Task: estimate the HSE result for interstitial O near the a-HfO2/a-InGaZn4O7 interface (0.3 Å into amorphous HfO2 from interface 2, bonded to 1 O at charge +2 and to 1 Hf + 1 In + 1 Zn at charge -2) (remark: one site in one model; includes a wider rearrangement of the stack; the defect moves or rebonds away from this site; not converged with the cell's size; this method missed its lab check).
Answer: 0/-2 CTL referenced to the VBM of amorphous InGaZn4O7 2.05 eV, E_C − E_t (0/-2, a-InGaZn4O7) 0.42 eV, 0/-2 CTL referenced to the VBM of amorphous HfO2 2.06 eV and E_C − E_t (0/-2, a-HfO2) 3.49 eV

Task: estimate the r²SCAN result for C on O's site near the interface of amorphous Al2O3 on amorphous InGaZn4O7 (1.9 Å into the amorphous InGaZn4O7 from interface 1) (remark: one site in one model; one charge is only metastable; the glass itself may hold the carrier; includes a wider rearrangement of the stack; the same calculation in HSE06 missed its lab check).
Answer: +4/+3 CTL referenced to the VBM of amorphous InGaZn4O7 1.39 eV, +2/+1 CTL referenced to the VBM of amorphous InGaZn4O7 1.71 eV and -1/-2 CTL referenced to the VBM of amorphous InGaZn4O7 1.67 eV